Computed values

crystal, space group, theory, remark, result
Rh2NiAl3, "P4/mmm, No. 123", DFT (PBEsol), -, density of states within about 0.4 eV of the Fermi level 0.391 states/eV per atom
Si3Ge2Sn, "I-4m2, No. 119", PBEsol on HSE06 bands + spin-orbit coupling, doubtful, "electron mobility at 300 K (mean over directions) 660.2 cm²/(V s); electron mobility at 300 K (in the basal plane) 955.1 cm²/(V s); electron mobility at 300 K (along c) 70.54 cm²/(V s); electron mobility at 300 K (along the stress) 70.54 cm²/(V s); electron mobility at 300 K (across the stress, on average) 955.1 cm²/(V s)"
LaYO3, "P2/m, No. 10", SevenNet-l3i5 (machine-learned potential), -, volume 15.3 Å³ per atom
Ca2LaY, "P4mm, No. 99", hybrid DFT (HSE06), -, calculated band gap 0.00 eV
Cs2H2S, "I4/mmm, No. 139", DFT (r2SCAN), -, mean electron mass 0.44 electron masses
InAsO4, "I41/amd, No. 141", SevenNet-0 (machine-learned potential), -, lowest optical phonon at the zone centre (negative if imaginary) 70.90 cm⁻¹
CdAl2SnO6, "P-3m1, No. 164", SevenNet-0+D3(BJ) (machine-learned potential), without LO-TO splitting, top optical phonon 863 cm⁻¹
Sc2InO, "R-3m, No. 166", DFT (PBEsol), -, bulk modulus 109 GPa